HSE06 run on Cu1 Pt2 S4(10-1) (No. 10), S-terminated, with Pt2S2 beneath, from the bulk band edges finished: E_vac − E_CBM = 5.5 eV
HSE06 run on Mg1 Ni2 O4(101) (No. 88), terminated by half a plane of Ni, with Mg beneath, from the bulk band edges finished: E_vac − E_CBM = 2.9 eV
r2SCAN+rVV10 run on LiBH4·H2O(001) (No. 14), O-terminated, with H beneath, from the bulk band edges finished: E_vac − E_CBM = 0.9 eV
r2SCAN run on B1 O3 Y1(110) (No. 63), O-terminated, with B and Y2BO5 beneath, from the bulk band edges finished: E_vac − E_CBM = 0.6 eV